Calculated properties

[r2SCAN+rVV10] 2-cation-layer free-standing (001) slab of α-PbO2-structured TiO2 (Pbcn), bare slab, Miller indices for a 4.5 × 5.5 × 4.9 Å cell (remark: not checked against measurements; the film left that phase as it relaxed, and what it became depends on the search): excess stress per face along the cell's 4.54 Å edge (positive if tensile) = 0.49 N/m, excess stress per face perpendicular to the cell's 4.54 Å edge (positive if tensile) = -3.66 N/m